## one Cl atom on defective freestanding ML h-BN (single V_B), in its as-landed position
HSE06-D3(BJ) on r²SCAN+rVV10 geometries results
size of the largest atomic moment that opposes the main one (in its PAW sphere): 0.62 μB
size of the largest atomic moment (in its PAW sphere): 0.62 μB
computed Γ-point band gap (71-atom sheet supercell): 2.76 eV